Calculations on MgZnSSe (No. 186) (at 2 GPa) with DFT-r2SCAN yield a relative volume change of -2.948 %.

With DFT-r2SCAN, we obtain for ZnSiN2 (No. 156) (at 12 GPa) a relative volume change of -5.434 %.

With DFT-r2SCAN, we obtain for ordered AlAs0.2Sb0.8 (No. 160) (at 2 GPa) a relative volume change of -3.138 %.

With DFT-PBEsol, we obtain for Pt3Ni2Au (No. 123) (at 5 GPa) a relative volume change of -1.964 %.